Compound & Symmetry & System & Functional & Remark & Result \\
\hline
hydroxylated (001) face of anatase-phase TiO$_2$ bearing 4.7 terminal OH groups per square nanometer & - & C atom (in C8H24N4Ta; bonded to 3 H and N; one of 8 alike) of the adsorbed product of the step O-H* + Ta(NMe2)5 → O-Ta(NMe2)4* + HNMe2, adsorbate coverage of 0.78 per nm² & HSE06 ΔSCF on r2SCAN+rVV10 geometries & not checked against measurements; the real surface's full reconstruction is left out; the product may have lower forms & ΔBE(C 1s) referenced to C with 3 H neighbors and one N neighbor in gaseous Ta(NMe2)5 0.59 eV \\
α-cristobalite SiO2(101) with 4.9 single silanols per nm² & - & C atom (in C7H9MgO3; bonded to H and 2 C; C-C 1.37 to 1.50 Å) of the adsorbed product of the step O-Mg(EtCp)* + O3 → O-Mg(EtCpO3)* (earlier: Mg(EtCp)2 binds at O-H and loses EtCp as EtCpH), coverage 0.61 per nm² & r2SCAN ΔSCF on r2SCAN+rVV10 geometries & not checked against measurements; the product may have lower forms & core-level C 1s binding-energy shift (relative to C bonded to H, 2 C and Mg in gaseous Mg(EtCp)2, C-C 1.42 Å, C-Mg 2.32 Å) -0.66 eV; initial-state part of the C 1s shift (relative to C bonded to H, 2 C and Mg in gaseous Mg(EtCp)2, C-C 1.42 Å, C-Mg 2.32 Å) -0.02 eV; final-state (screening) part of the C 1s shift (relative to C bonded to H, 2 C and Mg in gaseous Mg(EtCp)2, C-C 1.42 Å, C-Mg 2.32 Å) -0.64 eV \\
hydroxylated m-ZrO$_2$(-111) at a bridging OH coverage of 4.5 nm⁻² & - & C atom (bonded to 3 H and C) of intact adsorbed BuNH2, adsorbate coverage of 0.75 per nm² & HSE06 ΔSCF on r2SCAN+rVV10 geometries & not checked against measurements; a bond of the surface opens & core-level C 1s binding-energy shift (relative to C bonded to 3 H and C in gaseous BuNH2) -1.07 eV \\
W(110) (clean surface) & - & C atom (in C2H6Al; bonded to 3 H and Al) of the adsorbed product of the step AlHMe2 → AlMe2* + H*, adsorbate coverage of 0.88 per nm² & RPBE ΔSCF on r2SCAN+rVV10 geometries & not checked against measurements; the product may have lower forms & core-level C 1s binding-energy shift (relative to C bonded to 3 H and Al in gaseous AlHMe2, after adding the adsorbate-free surface's work function) -1.68 eV \\
bare β-Si$_3$N$_4$ (0001) surface & - & C atom (bonded to 3 H and N; C-N 1.49 Å; one of 6 alike) of intact adsorbed Ti(NMe2)4, adsorbate coverage of 0.67 per nm² & r2SCAN ΔSCF on r2SCAN+rVV10 geometries & not checked against measurements; the surface is metastable, as it has a lower form; at best metastable, as a reacted form is lower & shift of the C 1s binding energy relative to C bonded to 3 H and N in gaseous Ti(NMe2)4, mean over 8 alike atoms 0.51 eV; initial-state part of the C 1s shift (relative to C bonded to 3 H and N in gaseous Ti(NMe2)4, a mean over 8 such atoms) 1.82 eV; final-state (screening) part of the C 1s shift (relative to C bonded to 3 H and N in gaseous Ti(NMe2)4, a mean over 8 such atoms) -1.31 eV \\
bare Ir(111) & - & C atom (bonded to H and 2 C, and to Ir of the surface; one of 2 alike) of intact adsorbed Pt(MeCp)Me3, coverage 0.98 per nm² & PBEsol ΔSCF on r2SCAN+rVV10 geometries & not checked against measurements & core-level C 1s binding-energy shift (relative to C bonded to H, 2 C and Pt in gaseous Pt(MeCp)Me3, a mean over 2 such atoms, after adding the adsorbate-free surface's work function) -0.58 eV \\
hydroxylated α-Al$_2$O$_3$(0001) (15.3 bridging OH/nm²) & - & C atom (in a molecule with no bond to the surface; bonded to 3 H and N; one of 2 alike) of intact adsorbed 1,3-dimethylimidazol-2-ylidene, adsorbate coverage of 0.73 per nm² & HSE06 ΔSCF on r2SCAN+rVV10 geometries & not checked against measurements & core-level C 1s binding-energy shift (relative to C bonded to 3 H and N in gaseous IMe) -0.79 eV \\
Si(100)-(2×1), with one OH and one H on each dimer, and every OH on the same side of the row & - & C atom (in a molecule with no bond to the surface; bonded to 3 H and C; one of 3 alike) of intact adsorbed NEt3, coverage 0.85 per nm² & HSE06 ΔSCF on r2SCAN+rVV10 geometries & not checked against measurements; the surface is metastable, as it has a lower form & core-level C 1s binding-energy shift (relative to C bonded to 3 H and C in gaseous NEt3) -0.63 eV \\
hydroxylated (-111) surface of monoclinic HfO$_2$ (2.3 terminal OH/nm², 2.3 bridging OH/nm², 2.3 H$_2$O/nm²) & - & C atom (bonded to 2 H, N and C; one of 4 alike) of intact adsorbed Hf(NEtMe)4, adsorbate coverage of 0.76 per nm² & HSE06 ΔSCF on r2SCAN+rVV10 geometries & not checked against measurements; at best metastable, as a reacted form is lower; a bond of the surface opens & C 1s CLS relative to C bonded to 2 H, one N and one C in an isolated Hf(NEtMe)4 molecule -0.81 eV \\
SiO$_2$/4H-SiC structure (polar faces) after nitridation & - & C atom (bonded to 2 H at 1.09 Å and 2 Si at 1.93 to 1.97 Å; bonded to the added H; 1.3 Å into the amorphous SiO2 from the interface at the Si face (0001) of 4H-SiC) at interstitial H (charge 0; spin moment 1 μB; 1.5 Å into the amorphous SiO2 from the interface at the Si face (0001) of 4H-SiC) in a stack & PBEsol ΔSCF on HSE06 geometries & atoms' shifts narrowly missed their lab check; one small model of the interface; the mean of any spin-split line; includes a wider rearrangement of the stack; atoms move off their sites & C 1s binding energy shift with respect to the same atom without the defect -0.02 eV \\
Ru(0001) (clean surface) & - & C atom (bonded to 3 H and C; one of 6 alike) of intact adsorbed SiH2(NHtBu)2, adsorbate coverage of 0.63 per nm² & PBEsol ΔSCF on r2SCAN+rVV10 geometries & not checked against measurements; at best metastable, as a reacted form is lower & core-level C 1s binding-energy shift (relative to C bonded to 3 H and C in gaseous SiH2(NHtBu)2, after adding the adsorbate-free surface's work function) -0.37 eV \\
uncovered, distorted (100) face of TaN in its cubic phase & - & C atom (bonded to H and 2 C, and to Ta of the surface; C-C 1.38 to 1.46 Å, C-surface Ta 2.74 Å; one of 2 alike) of intact adsorbed CoCp2, adsorbate coverage of 0.65 per nm² & r2SCAN ΔSCF on r2SCAN+rVV10 geometries & not checked against measurements; the thin slab distorts; the surface is metastable, as it has a lower form; partly dissociated, with a bond stretched by over 18%; the slab is probably too thin, so it may be 0.4 eV off & E$_B$(C 1s) + Φ(adsorbate-free surface) − E$_B$(C 1s of C bonded to 4 H in gas-phase CH$_4$) -3.06 eV; carbon 1s chemical shift (initial-state part, relative to carbon bonded to 4 H in CH$_4$ vapour, after adding the work function of the surface without adsorbates) 0.98 eV; final-state (FS) term of the C 1s CLS (ref. C bound to 4 H in CH$_4$ gas, adsorbate-free surface WF added) -4.04 eV \\
Pt(111) (clean surface) & - & C atom (in C2H6In; bonded to 3 H and In; one of 2 alike) of the adsorbed product of the step InMe3 → InMe2* + Me*, adsorbate coverage of 0.94 per nm² & r2SCAN ΔSCF on r2SCAN+rVV10 geometries & not checked against measurements; the program warned about the relaxation's electronic state; the product may have lower forms & work-function-corrected C 1s BE shift (adsorbate-free surface Φ added) relative to C coordinated to 3 H and one In in trimethylindium (TMI) vapor -1.09 eV; initial-state part of the C 1s shift (relative to C bonded to 3 H and In in gaseous InMe3, after adding the adsorbate-free surface's work function) 1.18 eV; final-state (screening) part of the C 1s shift (relative to C bonded to 3 H and In in gaseous InMe3, after adding the adsorbate-free surface's work function) -2.27 eV \\
4H-SiC & P63mc & Ga on Si's site next to O on C's site, 4H polytype, charge -1, on the C site with 4 Si at 1.89 Å and the Si site with 4 C at 1.89 to 1.90 Å, atom: C with 3 Si at 1.84 to 1.85 Å and 1 Ga at 1.98 Å, 2.0 Å from the defect & r2SCAN ΔSCF & such values missed their lab check & C 1s binding energy shift with respect to the corresponding site in the pristine bulk -0.92 eV; C 1s core-level binding energy shift relative to the average over C sites in the perfect crystal -0.89 eV; initial-state contribution to the C 1s core-level shift relative to the same site in the perfect crystal -0.77 eV; core-hole screening component of the carbon 1s XPS chemical shift vs. the same crystallographic site in the defect-free crystal -0.15 eV \\